Computed values

| compound | symmetry | system | theory | net spin magnetization integrated over the cell [Bohr magnetons] | highest spin moment of any atom [Bohr magnetons] |
|---|---|---|---|---|---|
| α-cristobalite SiO2 | P4_12_12 | zinc-on-silicon substitution (ZnSi), 1 in 8 | DFT-PBEsol | 2 | 0.293 |
| Cs2NaVCl6 | Fm-3m | Te substituting for Cl, 8.33% Te | DFT-HSE06 | 3 | 1.898 |